- tungsten molybdenum telluride WMoTe4 in P-6m2, no. 187, -1.5% equibiaxial strain in (0001): rev-vdW-DF2 lattice strain perpendicular to the (0001) planes 0.760 %
- GeSb2Te4 in R3m, no. 160, +3% equibiaxial strain in (0001): rev-vdW-DF2 lattice strain perpendicular to the (0001) planes -3.112 %